## Ba5Co5O14 in P-3m1
mBEEF results
remark: doubtful: it includes the strain energy of another functional's geometry
enthalpy of formation: -2.11 eV per atom

## MgPt2Ta in P4/mmm
MS1 results
remark: doubtful: it includes the strain energy of another functional's geometry
enthalpy of formation: -0.81 eV per atom

## ordered FrZn0.5Cd0.5Sb0.75As0.25 in Imm2
GGA-PBEsol results
enthalpy of formation: -0.29 eV per atom

## O6RuSr4 in R-3c
GGA-PBEsol results
enthalpy of formation: -2.43 eV per atom

## CdHgMgO3 in Cc
MACE-MPA-0 (machine-learned potential) results
enthalpy of formation: -1.41 eV per atom

## Sc4FeAl3 in P4/mmm
LDA results
remark: doubtful: it includes the strain energy of another functional's geometry
enthalpy of formation: -0.45 eV per atom

## O4S3TeZr4 in Cm
rev-vdW-DF2 results
enthalpy of formation: -2.46 eV per atom

## Bi5Sb7 in Cm
MACE-MPA-0 (machine-learned potential) results
enthalpy of formation: -0.01 eV per atom